Computed values

| formula | space group | system | functional | computed Eg [eV] |
|---|---|---|---|---|
| Cu2TiAs2 | P-3m1 | on the lattice of Cu2HfAs2 | HSE06 | 0.00 |
| Zr6PdIn | No. 200 | - | r²SCAN | 0.00 |
| LiBiS2 | No. 166 | - | evGW@r2SCAN | 2.23 |
| Rb2K2BeAs2 | No. 166 | - | HISS | 1.58 |
| antiperovskite Co4N | - | (001) in-plane biaxial strain of +2.4%, no out-of-plane cell relaxation | PBEsol+DMFT | 0.00 |
| CdHgBe2Te4 | No. 156 | - | DD-r2SCANH | 1.53 |
| Al2B4N3P3 | No. 21 | under uniaxial strain of +1.5% in the [100] direction | vdW-DF2 | 0.73 |
| Ga7P3As3Sb | No. 160 | under uniaxial strain of +2.4% in the [0001] direction | r2SCANh | 0.50 |
| SnGe6C | No. 156 | - | HSE06 | 0.00 |
| La2Rh3Pt | No. 166 | - | PBEsol+DMFT | 0.00 |
| CsHF | C2/m | +1.5% uniaxial strain along [100] | CAM-B3LYP | 10.29 |
| BaRuPb2O6 | No. 148 | - | HISS | 0.00 |